Computed values

## InGaZnO4 quenched into the amorphous state at 3 K ps⁻¹, O atom (bonded to 1 In and 2 Zn; 3.83 Å from the defect) at interstitial H (charge -1; as a hydroxyl; nearest metals In at 2.5 Å, Zn at 2.6 Å, In at 2.6 Å, Ga at 2.8 Å and Zn at 2.8 Å)
DFT-r2SCAN results
remark: not checked against measurements; a learned potential made the glass; it may ionize in a larger cell; metals trap two of the electrons, and in HSE06 such forms are almost never as stable as charge +1; without the cell's charged background, about 0.2 eV higher per unit of positive charge; with the core hole its sign may differ
initial-state ΔBE(O 1s) vs. the O mean in the defect-free film: -0.29 eV
initial-state ΔBE(O 1s) vs. the same atom without the defect: -0.03 eV